We ran HSE06 on r²SCAN geometries on an O atom (bonded to 2 Ga and 2 Zn; 3.50 Å from the defect) at an O vacancy (charge +2; the missing O was bonded to 1 In, 2 Ga and 1 Zn; nearest metals Ga at 2.2 Å, Ga at 2.2 Å, In at 2.3 Å, Zn at 2.7 Å and In at 3.3 Å) in am-InGaZnO4 (remark: such values missed their lab check; a learned potential made the glass) and found that its ¹⁷O NMR quadrupolar coupling parameter C_Q is 3.60 MHz.

We ran DFT (r2SCAN) on an O atom (bonded to 2 In and 1 Ga at 1.81 to 2.19 Å) in non-crystalline In-Ga oxide of metal composition In:Ga = 2:1 (defect-free, quenched sample 2) (remark: such values missed their lab check; a learned potential made the glass) and found that its ¹⁷O NMR quadrupolar coupling parameter C_Q is 6.17 MHz and its η (EFG) is 0.49.

We ran LAK on r²SCAN geometries on an O atom (bonded to 2 In, 1 Ga and 1 Zn; to 1 In, 1 Ga and 1 Zn without the defect; 2.81 Å from the defect) at an O vacancy (charge 0; the missing O was bonded to 1 In, 1 Ga and 1 Zn; nearest metals Ga at 1.5 Å, Zn at 1.7 Å, In at 2.4 Å, Zn at 3.2 Å and In at 3.7 Å) in amorphous In-Ga-Zn-O (In:Ga:Zn = 5:1:6) (remark: such values missed their lab check; a learned potential made the glass) and found that its ¹⁷O NMR quadrupolar coupling parameter C_Q is -3.26 MHz.

When an O atom (bonded to 3 In; to 2 In and 1 Zn without the defect; 3.79 Å from the defect) at interstitial H (charge -1; as a hydroxyl; nearest metals Ga at 2.4 Å, Zn at 2.4 Å, Ga at 2.6 Å, In at 2.8 Å and Zn at 2.9 Å) in amorphous In-Ga-Zn-O (In:Ga:Zn = 2:2:1) is calculated with DFT (r2SCAN) (remark: such values missed their lab check; a learned potential made the glass; it may ionize in a larger cell; metals trap two of the electrons, and in HSE06 such forms are almost never as stable as charge +1), the ¹⁷O NMR quadrupolar coupling parameter C_Q is 4.86 MHz and the η (EFG) is 0.41.

We ran LAK on r²SCAN geometries on an O atom (bonded to 1 In and 2 Ga; 2.82 Å from the defect) at interstitial H (charge +1; as a hydroxyl; nearest metals Ga at 2.3 Å, Zn at 2.4 Å, Ga at 2.7 Å, Zn at 2.9 Å and Ga at 3.6 Å) in amorphous In-Ga-Zn-O (In:Ga:Zn = 1:1:2) (remark: such values missed their lab check; a learned potential made the glass) and found that its ¹⁷O NMR quadrupolar coupling parameter C_Q is 4.54 MHz.

When an O atom (bonded to 3 In at 2.03 to 2.11 Å) in amorphous In2O3 (defect-free, quenched sample 2) is calculated with LAK on r²SCAN geometries (remark: such values missed their lab check; a learned potential made the glass), the ¹⁷O NMR quadrupolar coupling parameter C_Q is 3.26 MHz.

We ran HSE06 on r²SCAN geometries on an O atom (bonded to 1 In and 2 Ga; 1.74 Å from the defect) at interstitial H (charge -1; as a hydroxyl; nearest metals Ga at 2.3 Å, Ga at 2.6 Å, Ga at 2.7 Å, In at 2.8 Å and Ga at 3.1 Å) in non-crystalline In-Ga oxide of metal composition In:Ga = 1:2 (remark: such values missed their lab check; a learned potential made the glass; metals trap two of the electrons, and in HSE06 such forms are almost never as stable as charge +1; includes a lasting rearrangement of the glass) and found that its ¹⁷O NMR quadrupolar coupling parameter C_Q is 4.52 MHz.

When an O atom (bonded to 1 In and 3 Zn; 2.86 Å from the defect) at an O vacancy (charge 0; the missing O was bonded to 4 Zn; nearest metals Zn at 1.5 Å, Zn at 1.8 Å, Zn at 2.0 Å, Zn at 2.4 Å and Zn at 3.2 Å) in non-crystalline In-Zn oxide of metal composition In:Zn = 1:5 is calculated with DFT (r2SCAN) (remark: such values missed their lab check; a learned potential made the glass), the ¹⁷O NMR quadrupolar coupling parameter C_Q is -1.57 MHz and the η (EFG) is 0.58.

When an O atom (bonded to 1 Ga and 3 Zn; 2.99 Å from the defect) at an O vacancy (charge 0; the missing O was bonded to 2 Ga and 1 Zn; nearest metals Ga at 1.4 Å, Ga at 1.6 Å, Zn at 1.7 Å, Zn at 3.3 Å and Zn at 3.4 Å) in non-crystalline Ga-Zn oxide of metal composition Ga:Zn = 1:5 is calculated with LAK on r²SCAN geometries (remark: such values missed their lab check; a learned potential made the glass; the sign means little, as η is near 1), the ¹⁷O NMR quadrupolar coupling parameter C_Q is -1.74 MHz.

We ran HSE06 on r²SCAN geometries on an O atom (bonded to 1 Ga and 3 Zn at 1.86 to 2.22 Å) in amorphous In-Ga-Zn-O (In:Ga:Zn = 4:2:3) (defect-free, quenched sample 2) (remark: such values missed their lab check; a learned potential made the glass) and found that its ¹⁷O NMR quadrupolar coupling parameter C_Q is 3.47 MHz.

We ran HSE06 on r²SCAN geometries on an O atom (bonded to 2 In and 1 Ga at 1.82 to 2.18 Å) in non-crystalline In-Ga oxide of metal composition In:Ga = 3:1 (defect-free, quenched sample 3) (remark: such values missed their lab check; a learned potential made the glass) and found that its ¹⁷O NMR quadrupolar coupling parameter C_Q is 4.35 MHz.

When an O atom (bonded to 4 In at 2.13 to 2.24 Å) in non-crystalline In-Zn oxide of metal composition In:Zn = 5:1 (defect-free, quenched sample 2) is calculated with LAK on r²SCAN geometries (remark: such values missed their lab check; a learned potential made the glass), the ¹⁷O NMR quadrupolar coupling parameter C_Q is 1.89 MHz.